DFT results

rev-vdW-DF2 predicts that the Ir_Nb defect 1.2 Å beneath the Si-terminated (10-12) surface of NbSi2 (remark: this method missed its lab check on pure metals) has a ΔE_sub (Ir from Ir(s), Nb to Nb(s)) of 0.06 eV and a seg. energy (ref. like site at depth 4.1 Å, negative favors this site) of -0.97 eV. PBEsol on r2SCAN geometries gives In_Ta in a-Ta4N (site-averaged) (remark: not checked against measurements; a learned potential made the glass) an E_sub (vs. bulk In and bulk Ta) of 1.60 eV. r2SCAN+rVV10 on rescaled rev-vdW-DF2 geometries predicts that the Zr_Ir defect 3.5 Å beneath the Si-terminated (011) surface of IrSi (cell edges b₀ < a₀ < c₀) (remark: the same calculation in rev-vdW-DF2 missed its lab check on pure metals; a whole plane shifted sideways, so it may depend on the slab's size) has a ΔE_sub (Zr from Zr(s), Ir to Ir(s)) of 0.17 eV. BEEF-vdW on rescaled rev-vdW-DF2 geometries gives Rh substituting for one Ru atom in the first layer of the Ru(10-11) surface (remark: the same calculation in rev-vdW-DF2 missed its lab check on pure metals) a ΔE_sub (Rh from Rh(s), Ru to Ru(s)) of -0.44 eV and a seg. energy (ref. like site at depth 4.4 Å, negative favors this site) of -0.43 eV.